Simulation summary

Q: What does HSE06 hybrid DFT give for Cu(Bi) in rhombohedral AlBiO₃ (1 in 8) (remark: doubtful: the result may have an error that comes from the set-up or the analysis)?
A: The average nearest-neighbor distance at the 6-coordinate dopant site is 2.191 Å.